## Ti3VB4 (Cm, No. 8), -0.75% strain applied along the [100] axis
DFT (r2SCAN) results
lattice parameter along the a axis: 6.383 Å
b-axis length: 6.048 Å
c: 4.488 Å
ρ: 4.876 g/cm3
mean nearest-neighbour distance: 2.055 Å
shortest V–X distance (X in the first shell): 2.300 Å

## MnFeAu4Pd3 (P1, No. 1)
DFT (r2SCAN) results
lattice parameter along the a axis: 3.973 Å
b-axis length: 4.904 Å
c: 8.413 Å
ρ: 14.21 g/cm3
mean nearest-neighbour distance: 2.757 Å

## Ta5Mn3 (P4/mmm, No. 123), +2.25% strain applied along the [001] axis
DFT (r2SCAN) results
lattice parameter along the a axis: 3.063 Å
c: 13.09 Å
ρ: 14.46 g/cm3
mean nearest-neighbour distance: 2.656 Å
shortest Ta–X distance (X in the first shell): 2.655 Å
largest Ta–ligand distance in the first coordination shell: 3.467 Å

## Mg2Zn4Se5Te (Cm, No. 8), -1% (100) biaxial strain
hybrid DFT (HSE06) results
lattice parameter along the a axis: 21.62 Å
b-axis length: 4.103 Å
c: 7.095 Å
ρ: 4.645 g/cm3
mean nearest-neighbour distance: 2.496 Å
shortest Mg–X distance (X in the first shell): 2.533 Å